Simulation summary

- WSeO6 (P4/mmm), on the lattice of WMoO6: PBEsol average nearest-neighbor distance 1.896 Å, average distance from the Se site to its 6 nearest neighbors 1.896 Å
- GaBO<sub>3</sub> (No. 167), constrained to the ScBO<sub>3</sub> lattice: PBE average nearest-neighbor distance 1.551 Å, average distance from the Ga site to its 6 nearest neighbors 2.134 Å
- Bi<sub>2</sub>O<sub>2</sub>Se (No. 139), constrained to the Y<sub>2</sub>O<sub>2</sub>Se lattice: PBEsol average nearest-neighbor distance 2.461 Å, average distance from the Bi site to its 4 nearest neighbors 2.283 Å
- GaS, free-standing 2D crystal, uniaxially strained in-plane by +0.75%, normal to a shortest lattice vector: PBEsol (remark: doubtful) average nearest-neighbor distance 2.328 Å, minimum first-shell distance around Ga 2.328 Å
- Mo<sub>2</sub>SSe<sub>2</sub>Te (No. 156), +1.5% (0001) biaxial strain, out-of-plane dimension fixed: rev-vdW-DF2 average nearest-neighbor distance 2.546 Å, minimum first-shell distance around S 2.452 Å, distance from sulfur to the furthest atom in its first coordination sphere 2.452 Å
- Mg<sub>5</sub>In (No. 189), +1.5% strain along the [0001] axis, no transverse cell relaxation: PBE average nearest-neighbor distance 3.204 Å, minimum first-shell distance around In 3.206 Å, distance from indium to the furthest atom in its first coordination sphere 3.208 Å
- MgZn<sub>3</sub>O<sub>4</sub> (No. 121), +3% (100) biaxial strain, out-of-plane dimension fixed: PBE average nearest-neighbor distance 2.032 Å, minimum first-shell distance around O 2.028 Å, distance from oxygen to the furthest atom in its first coordination sphere 2.043 Å
- CrNb<sub>3</sub>S<sub>6</sub> (No. 182), +1.5% (10-10) biaxial strain, out-of-plane dimension fixed: PBEsol average nearest-neighbor distance 2.415 Å, minimum first-shell distance around S 2.391 Å, distance from sulfur to the furthest atom in its first coordination sphere 2.497 Å
- GaAlSb2 (R3m), -4.5% uniaxial strain along [11-20], other dimensions held: PBEsol average nearest-neighbor distance 2.608 Å, minimum first-shell distance around Al 2.612 Å, distance from aluminum to the furthest atom in its first coordination sphere 2.647 Å
- Sn2HfTiO6 (Amm2), on the lattice of Pb2HfTiO6: PBEsol average nearest-neighbor distance 1.973 Å, average distance from the Sn site to its 5 nearest neighbors 2.461 Å
- K<sub>2</sub>As<sub>2</sub>SnS<sub>6</sub> (No. 147), constrained to the Tl<sub>2</sub>As<sub>2</sub>SnS<sub>6</sub> lattice: PBE average nearest-neighbor distance 2.489 Å, average distance from the K site to its 7 nearest neighbors 3.381 Å
- NiAs-type PtSb, constrained to the MnSb lattice: PBE average nearest-neighbor distance 2.745 Å, average distance from the Pt site to its 8 nearest neighbors 2.759 Å
- RbCuGaN<sub>2</sub> (No. 115), constrained to the RbCuAlN<sub>2</sub> lattice: PBE average nearest-neighbor distance 2.219 Å, average distance from the Ga site to its 4 nearest neighbors 2.035 Å
- CdP<sub>2</sub> (No. 96), constrained to the ZnP<sub>2</sub> lattice: PBEsol average nearest-neighbor distance 2.195 Å, average distance from the Cd site to its 4 nearest neighbors 2.421 Å
- Y<sub>2</sub>Sc<sub>2</sub>GaN<sub>5</sub> (No. 12), constrained to the Y<sub>2</sub>Sc<sub>2</sub>InN<sub>5</sub> lattice: r²SCAN average nearest-neighbor distance 2.226 Å, average distance from the Ga site to its 6 nearest neighbors 2.321 Å
- In<sub>2</sub>PSb (No. 160), applied [1-100]–[11-20] shear of +3%: PBEsol average nearest-neighbor distance 2.634 Å, minimum first-shell distance around P 2.537 Å, distance from phosphorus to the furthest atom in its first coordination sphere 2.649 Å
- TlI, free-standing 2D crystal, biaxial in-plane strain ε = +1.5%: r2SCAN+rVV10 average nearest-neighbor distance 3.264 Å, thickness excluding van der Waals radii 3.459 Å, minimum first-shell distance around Tl 3.264 Å, distance from thallium to the furthest atom in its first coordination sphere 3.529 Å
- Pt<sub>2</sub>HgTe<sub>3</sub> (No. 164), -3% (0001) biaxial strain, out-of-plane dimension fixed: r²SCAN average nearest-neighbor distance 2.656 Å, minimum first-shell distance around Pt 2.611 Å, distance from platinum to the furthest atom in its first coordination sphere 2.847 Å
- TaW<sub>2</sub>Mo<sub>2</sub>C<sub>5</sub> (No. 156), applied [0001]–[1-100] shear of +4.5%: r²SCAN average nearest-neighbor distance 2.158 Å, minimum first-shell distance around Ta 2.193 Å, distance from tantalum to the furthest atom in its first coordination sphere 2.352 Å
- LiZnPO<sub>4</sub> (No. 82), +2% strain along the [001] axis, no transverse cell relaxation: PBEsol average nearest-neighbor distance 1.678 Å, minimum first-shell distance around Li 2.010 Å, distance from lithium to the furthest atom in its first coordination sphere 2.010 Å
- PdFe (No. 123), constrained to the NiFe lattice: PBEsol average nearest-neighbor distance 2.374 Å, average distance from the Pd site to its 12 nearest neighbors 2.561 Å
- MoSeTe, free-standing 2D crystal: PBEsol average nearest-neighbor distance 2.593 Å, thickness excluding van der Waals radii 3.598 Å, unit-cell parameter a 3.316 Å, average distance from the Mo site to its 6 nearest neighbors 2.630 Å
- monoclinic BaBiO<sub>3</sub> (No. 12), applied [010]–[001] shear of +4.5%: PBEsol average nearest-neighbor distance 2.271 Å, minimum first-shell distance around Bi 2.120 Å, distance from bismuth to the furthest atom in its first coordination sphere 2.306 Å
- Hf<sub>2</sub>Zr<sub>2</sub>NbN<sub>5</sub> (No. 160), -4.5% (0001) biaxial strain, out-of-plane dimension fixed: PBE average nearest-neighbor distance 2.192 Å, minimum first-shell distance around N 2.173 Å, distance from nitrogen to the furthest atom in its first coordination sphere 2.238 Å
- GaAlAs2 (R3m), -2.4% biaxial strain in the (0001) plane, other dimensions held: PBEsol average nearest-neighbor distance 2.412 Å, minimum first-shell distance around Al 2.413 Å, distance from aluminum to the furthest atom in its first coordination sphere 2.437 Å
- SnGe<sub>3</sub>Se<sub>4</sub> (No. 8), applied [001]–[010] shear of +2.25%: PBEsol average nearest-neighbor distance 2.680 Å, minimum first-shell distance around Se 2.633 Å, distance from selenium to the furthest atom in its first coordination sphere 3.128 Å
- Sn<sub>2</sub>PbSi (No. 160), constrained to the Sn<sub>2</sub>GeSi lattice: PBEsol average nearest-neighbor distance 2.578 Å, average distance from the Pb site to its 4 nearest neighbors 2.666 Å
- SnGe<sub>3</sub>O<sub>8</sub> (No. 71), +2.4% strain along the [010] axis, no transverse cell relaxation: PBEsol average nearest-neighbor distance 1.912 Å, minimum first-shell distance around O 1.892 Å, distance from oxygen to the furthest atom in its first coordination sphere 2.043 Å
- Sn<sub>2</sub>TeSe, free-standing 2D crystal, constrained to the Ge<sub>2</sub>TeSe lattice: PBE average nearest-neighbor distance 2.863 Å, thickness excluding van der Waals radii 3.126 Å, avg. 1NN shell distance (Sn site) 2.973 Å
- Au<sub>2</sub>AgBi (No. 187), constrained to the Au<sub>2</sub>AgSn lattice: PBEsol (remark: doubtful) average nearest-neighbor distance 2.720 Å
- YC<sub>6</sub> (No. 221): r²SCAN average nearest-neighbor distance 1.537 Å
- MnPtGa2 (Fm-3m), on the lattice of MnCoGa2: LDA average nearest-neighbor distance 2.461 Å, average distance from the Pt site to its 8 nearest neighbors 2.461 Å